Simulation summary

AlCpCl adsorbed on Al-terminated RuAl(100) was studied in rev-vdW-DF2, where its nearest surface Ru distance from adsorbate Al equals 2.38 angstrom, its shortest bond from adsorbate Al to surface Al equals 2.77 angstrom, its nearest surface Al distance from adsorbate Cl equals 2.46 angstrom, its max. C-C bond length (adsorbate) equals 1.46 angstrom, its longest Al-C bond length in the adsorbate equals 2.19 angstrom and its d(Al–Cl) in the adsorbate equals 2.33 angstrom.